First-principles data

rev-vdW-DF2 predicts that the band of the O-H stretch of OH bonded to Si (one mode per cell) at the reacting site after the step O-H* + HfCl4 → O-HfCl3* + HCl on Si(100)-(2×1) with 0.5 ML OH and 0.5 ML H (one of each on every dimer, OH all on one side of the row) (simulation cell of 1.2 nm²) (remark: not checked against measurements; the product may have lower forms) has an IR intensity per cell with the field normal to the surface of 21 km/mol.
r²SCAN gives (22-41)[1-100] STGB in hcp Zr (remark: not checked against measurements; r2SCAN puts another bulk phase lower; may depend on the cell's size; the boundary is a wide layer) a work of separation of 3.04 J m⁻².
HSE gives an O vacancy near the interface of GeO2 on Ge(001) (3.5 Å into the amorphous GeO2 from interface 2, at a site bonded to 2 Ge) (remark: one site in one model; one charge is only metastable; this method missed its lab check) an E_t − E_v (-1/-2), a-GeO₂ of 4.56 eV and a depth of the (-1/-2) defect level below the conduction band edge of amorphous GeO₂ of 0.62 eV.
harmonic transition-state theory on rev-vdW-DF2 predicts that CCCC(a) → CCC(a) + C(a) on RuSi(110) (CsCl prototype, Ru/Si termination) (remark: this method missed its lab check on barriers; the surface itself rearranges) has a decadic logarithm of the forward rate coefficient in s⁻¹ at 200 °C of -2.7, a decadic logarithm of the forward rate coefficient in s⁻¹ at 300 °C of 0.1, a decadic logarithm of the forward rate coefficient in s⁻¹ at 400 °C of 2.0 and a base-10 logarithm of the per-site reverse rate constant in s⁻¹ at 300 °C and unit coverages of 0.7.
r²SCAN+rVV10 gives Al_5/ML-WSe₂ (ML = monolayer) (unreacted on the surface) (remark: this method missed its lab check; the program warned about an electronic state) an energy of the heaped or upright form less the flat-lying form of -0.10 eV.
r²SCAN predicts that an In atom (bonded to 5 O at 2.05 to 2.30 Å) in amorphous InGaZnO₄ (quenched structure 4, no defects) (remark: such values missed their lab check, which had only other elements; a learned potential made the glass; the sign means little, as η is near 1) has a ¹¹⁵In quadrupolar coupling constant C_Q of 241 MHz and a quadrupolar asymmetry parameter η_Q of 0.90.
transition-state theory on optB88-vdW//r²SCAN+rVV10 predicts that the reaction RuO4 → RuO3* + O* at a full inhibitor layer of hexanethiol (bound by HexSH → C6H13S* + ½ H2; 5.7 per nm²) on bare Ru(0001) (1.57 nm² cell, gas at 10 Pa) (remark: not checked against measurements; each molecule is taken to wait as the bound ion; from a constrained structure, not a true saddle; other bonds change too; the adsorbed precursor is ionized, so this holds only at about one per cell; the inhibitors move aside, over an unknown barrier; the top may be a constrained point on the way into the layer; with estimated vibrations) has a common logarithm of the forward reaction rate coefficient (per second, from the adsorbed state) at 250 °C of -0.4.
r²SCAN+rVV10 gives the reaction O-H* + MoO2Br2 → O-MoOBr2(OH)* on β-Si₃N₄(0001) with 6.0 OH/nm² and 6.0 NH/nm² (supercell area of 1.50 nm²) (remark: the slab has a lower form) a partial charge of the reacting H atom at the transition state from Bader analysis of 0.62 e and a partial charge of the reacting Mo atom at the transition state from Bader analysis of 2.40 e.
r²SCAN gives an In atom (bonded to 5 O; 3.19 Å from the defect) at an O vacancy holding one H (charge +1; as H on metal; the missing O was bonded to 4 In; nearest metals In at 2.1 Å, In at 2.2 Å, In at 2.8 Å, Zn at 3.2 Å and In at 3.2 Å) in amorphous In-Zn oxide (In:Zn = 1:1) (remark: such values missed their lab check, which had only other elements; a learned potential made the glass; includes a lasting rearrangement of the glass) a ¹¹⁵In quadrupolar coupling constant C_Q of 228 MHz and a quadrupolar asymmetry parameter η_Q of 0.46.
HSE06 on r²SCAN geometries predicts that 4H-SiC (P63mc) with Al on 1.56% of the C sites (7.6×10²⁰ cm⁻³) (periodic array of neutral dopants, site beside 4 Si (hexagonal), at the undoped r2SCAN lattice, site symmetry 3m, no spin-orbit coupling) (remark: not checked against measurements; another form is close in energy, and other methods may prefer it; one dopant per cell can't show mixed charge states) has a number of free charge carriers in the host bands per impurity atom of 0.00.
r²SCAN gives a Ga atom (bonded to 4 O; to 5 O without the defect; 3.45 Å from the defect) at an O vacancy holding one H (charge +1; as H on metal; the missing O was bonded to 2 Ga and 2 Zn; nearest metals Ga at 1.9 Å, Zn at 2.0 Å, Zn at 2.3 Å, Ga at 2.4 Å and Ga at 3.2 Å) in a-Ga-Zn-O (cation ratio Ga:Zn = 5:1) (remark: such values missed their lab check; a learned potential made the glass) a gallium-71 quadrupolar coupling C_Q of 17.2 MHz and a quadrupolar asymmetry parameter η_Q of 0.83.
RPBE ΔSCF on r²SCAN+rVV10 geometries predicts that a surface Si atom (bonded to 4 Ni and Si, and to C of the adsorbate; 0.1 Å above the adsorbate-free surface's top heavy atom) beside intact adsorbed hexafluoroacetylacetone (enol) on NiSi(010) (clean surface, Pnma indexing, b = shortest axis) (coverage 0.89 × 10¹⁴ cm⁻²) (remark: its lab check passed, but had no case like this; the thin slab distorts; the surface is metastable, as it has a lower form) has a Si 2p3/2 core-level binding energy relative to E_F (calibrated against one experimental peak) of 99.60 eV and a ΔE_B(Si 2p3/2) relative to the substrate line of -0.08 eV.
HSE06-D3//r²SCAN+rVV10 gives BCl₃ adsorbed on H-terminated Ge(100)-(2×1) with one H per dimer atom (associative (non-dissociative) adsorption at 0.78 nm⁻²) (remark: not checked against measurements) an adsorbate binding energy E_b (more negative = stronger binding) of -0.42 eV.
HSE gives a boron interstitial (Bᵢ) in m-hafnium(IV) oxide (total magnetization (μB): 0 for q = +3, 1 for q = +2, metastable minimum for q = +3) (remark: one charge is never the lowest (negative U)) a (+3/+2) defect level above the top of the valence band of 4.15 eV and a (+3/+2) defect level below the bottom of the conduction band of 1.57 eV.
ωB97M-V/SMD//B3LYP-D4 with 12 explicit outer waters gives [Pb(C₃H₄N₂)(OH)(H₂O)₂]⁺ dissolved in water (seesaw, singlet, ligand bound by 1 ring N, protonated at ring N; ligand, in any protonation state: imidazole) a total IAO charge on the outer water molecules of 0.09 e.
ωB97M-V/SMD//B3LYP-D4 predicts that the aqueous oxidation of the Si-Si bond of Si(SiH3)(NH2)(OH)-SiH3 (a cluster model of silicon with nitrogen) by peracetic acid (3 extra explicit H2O, [etchant] = 1 M, multistep oxidation pathway) (remark: this method missed its lab check) has a gas-phase electronic energy component of the Gibbs free energy of activation at 25 °C of 6.7 kJ mol⁻¹, an implicit solvation term in ΔG‡ (25 °C) of -29.6 kJ mol⁻¹, a vibrational zero-point term in the activation Gibbs energy at T = 25 °C of 11.4 kJ mol⁻¹, a thermal enthalpy component of the free energy barrier at 25 °C of -0.5 kJ mol⁻¹ and a -TΔS term in the Gibbs free energy barrier at 25 °C of 54.2 kJ mol⁻¹.
r²SCAN predicts that nitrogen incorporated in place of oxygen in the amorphous In₂O₃ network (O site, originally CN = 3 with r(O–In) = 2.09, 2.14, 2.17 Å) (remark: a learned potential made the glass; not checked against measurements, and a related check on crystals missed; a single hole may be bound too weakly; one site in one model) has a defect correlation energy U_eff of -0.15 eV.
r²SCAN+rVV10 predicts that one Zr atom on an unsupported 1H-MoS₂ monolayer in which a single Mo is replaced with Nb (adsorption site, 81-atom periodic sheet) has an energy of the highest occupied state referenced to the atom-side vacuum level of -4.05 eV and an ε_LUMO relative to E_vac on the atom's side of -3.81 eV.
ωB97M-V/SMD//B3LYP-D4 with no outer waters predicts that the [Cu(C₅H₇O₂)(OH)]⁻ anion in water (T-shaped, singlet, ligand bound by 2 carbonyl O; ligand, in any protonation state: acetylacetonate) has a lowest Wiberg bond order from Cu to the ligand's carbonyl O of 0.06, a highest Wiberg bond order from Cu to the ligand's carbonyl O of 0.20 and a copper–hydroxo Wiberg bond order (WBO) of 0.28.
RPBE//r²SCAN+rVV10 gives the reaction O(surface) + F2(g) → 2 F(surface) + 1/2 O2(g) on initially pristine α-Al₂O₃(0001) after substitution of 2 F for each of 2.9 O atoms per nm² (cell area 1.37 nm²) (remark: not checked against measurements) an avg. reaction energy, zero to current coverage of -5.62 eV.
r²SCAN+rVV10 gives polar orthorhombic (Pca21) Hf0.5Zr0.5O2 with Ti on 18.8% of the cation sites (stress-free, one quasi-random Hf13Zr13Ti6O64 cell, single domain, axis 1 the long one and 3 along the polarization as counted from fluorite) (remark: not checked against measurements) a piezoelectric stress constant e33 of -2.70 C/m2, a piezoelectric stress constant e31 of -4.65 C/m2, a piezoelectric stress constant e32 of -3.07 C/m2, a piezoelectric stress constant e15 of -0.88 C/m2 and a piezoelectric stress constant e24 of 0.63 C/m2.
PW6B95-D3(BJ)//ωB97X-D3(BJ) gives the exchange reaction SiH₂Cl₂(g) + AlI₃(g) → SiH₂ClI(g) + AlClI₂(g) (remark: not checked against measurements) a Δ_rH(298 K) of 7.8 kJ mol⁻¹.
PBE0-D3(BJ)//ωB97X-D3(BJ) predicts that the reaction GeCl₄(g) + Si₂H₆(g) → GeCl₃SiH₃(g) + SiH₃Cl(g) (remark: not checked against measurements) has a Δ_rH(298 K) of -51.1 kJ mol⁻¹.
PBEsol on rescaled r²SCAN geometries predicts that a free-standing (001) slab, 0.64 nm thick, of orthorhombic titanium disilicide (TiSi₂) (space group Fddd, no. 70) (axes a, b, c in increasing length, film of 3 atomic layers with an ordered Cl adsorbate layer of 5.1 atoms per nm² on top, conduction along [100] at 300 K) (remark: not checked against measurements) has a Sharvin conductance per unit width with E_F shifted by -0.2 eV of 2.97 G₀/nm, a Sharvin conductance per unit width with E_F shifted by -0.1 eV of 3.77 G₀/nm, a Sharvin conductance per unit width with E_F shifted by +0.1 eV of 5.18 G₀/nm and a Sharvin conductance per unit width with E_F shifted by +0.2 eV of 5.05 G₀/nm.